Computed values

formula  space group  system  theory  remark  surface energy [J/m²]
Nb2AsP(010) surface  Imm2  8.6 Å film  PBEsol  doubtful: it includes the strain energy of another functional's geometry  2.8
B20 CoSi(001) surface  P213  8.8 Å film  LAK  doubtful: it includes the strain energy of another functional's geometry  1.9
TiVSi4(010) surface  Amm2  5.2 Å film  PBEsol  doubtful: it includes the strain energy of another functional's geometry  2.2
SnGe2SeTe2(010) surface  Cm  10.4 Å film  PW91  doubtful: it includes the strain energy of another functional's geometry  0.3
WC-type NbN(11-20) surface  P-6m2  10.3 Å film  PBEsol  -  3.2
In3PSb2(010) surface  Imm2  20.1 Å film  SevenNet-0 (machine-learned potential)  -  0.3
Ta2O5(010) surface  Cmmm  19.5 Å film  PBEsol  -  0.7
HfTiO4  C2/m  (001) surface, 12.9 Å film  PBEsol  -  0.6
B1 ScN(001) surface  -  9.0 Å film  PBEsol  -  1.5
RuNiGe2(100) surface  P21  4.8 Å film  MACE-MPA-0 (machine-learned potential)  -  1.2
NbVN2(11-20) surface  P3m1  9.2 Å film  WC  doubtful: it includes the strain energy of another functional's geometry  1.8
MnCo2Pd(110) surface  P4mm  5.8 Å film  MACE-MPA-0 (machine-learned potential)  -  1.8